DFT results

SrFeCO2 (space group No. 123), -4.5% strain along the [001] axis, no transverse cell relaxation | GGA-PBEsol | theoretical band gap 0.00 eV
scandium aluminum gallium nitride Sc4AlGaN6 (space group No. 12) | GGA-PBE | lowest optical phonon at the zone centre (negative if imaginary) 121.0 cm⁻¹